monoclinic gallia, tungsten at the gallium position (W_Ga), octahedral Ga site, +3 charge state, free-carrier scattering neglected, defect concentration 1×10²⁰ cm⁻³; PBEsol (partly with r2SCAN force constants) + T-matrix and Boltzmann transport (remark: the same calculation in r2SCAN missed its lab check on dopants that give free carriers; the defect's scattering is probably a little low; the change in the bonds probably reaches beyond the atoms calculated); mode-averaged phonon-defect scattering rate at ν = 1.5 THz 250 ns⁻¹; mode-averaged phonon-defect scattering rate at ν = 2 THz 210 ns⁻¹; mode-averaged phonon-defect scattering rate at ν = 3 THz 160 ns⁻¹; mode-averaged phonon-defect scattering rate at ν = 4 THz 130 ns⁻¹; mode-averaged phonon-defect scattering rate at ν = 6 THz 140 ns⁻¹
beta-silicon carbide, Mn atom occupying a C lattice site, charge state +2, 3 unpaired electrons, off-site Mn resembling a vacancy-interstitial pair, free-carrier scattering neglected, defect concentration 1 × 10²⁰ cm⁻³; HSE06 (partly with r2SCAN force constants) + T-matrix and Boltzmann transport (remark: the same calculation in r2SCAN missed its lab check on dopants that give free carriers; the defect's scattering is probably a little low; leaves out scattering by the defect's spin or reorientation; from a small supercell, whose images affect the defect strongly); mode-averaged phonon-defect scattering rate at ν = 2 THz 0.80 ns⁻¹; mode-averaged phonon-defect scattering rate at ν = 3 THz 8.6 ns⁻¹; mode-averaged phonon-defect scattering rate at ν = 4 THz 220 ns⁻¹; mode-averaged phonon-defect scattering rate at ν = 6 THz 200 ns⁻¹; mode-averaged phonon-defect scattering rate at ν = 8 THz 230 ns⁻¹; mode-averaged phonon-defect scattering rate at ν = 12 THz 170 ns⁻¹
zinc-blende gallium(III) arsenide (space group F-43m), gadolinium at the gallium position (Gd_Ga), charge state 0, 1×10²⁰ defects per cm³; r2SCAN + T-matrix and Boltzmann transport (remark: this method missed its lab check); mode-averaged phonon-defect scattering rate at ν = 0.5 THz 0.22 ns⁻¹; mode-averaged phonon-defect scattering rate at ν = 1 THz 13 ns⁻¹; mode-averaged phonon-defect scattering rate at ν = 1.5 THz 90 ns⁻¹; mode-averaged phonon-defect scattering rate at ν = 2 THz 100 ns⁻¹; mode-averaged phonon-defect scattering rate at ν = 3 THz 55 ns⁻¹; mode-averaged phonon-defect scattering rate at ν = 4 THz 6.7 ns⁻¹
alpha-Al2O3 (space group R-3c), interstitial F, charge -1, no free-carrier scattering, 1e20 defects/cm³; HSE06 (partly with r2SCAN force constants) + T-matrix and Boltzmann transport (remark: the same calculation in r2SCAN missed its lab check on dopants that give free carriers; the defect's scattering is probably a little low); mode-averaged phonon-defect scattering rate at ν = 2 THz 0.59 ns⁻¹; mode-averaged phonon-defect scattering rate at ν = 3 THz 3.2 ns⁻¹; mode-averaged phonon-defect scattering rate at ν = 4 THz 13 ns⁻¹; mode-averaged phonon-defect scattering rate at ν = 6 THz 130 ns⁻¹; mode-averaged phonon-defect scattering rate at ν = 8 THz 110 ns⁻¹; mode-averaged phonon-defect scattering rate at ν = 12 THz 150 ns⁻¹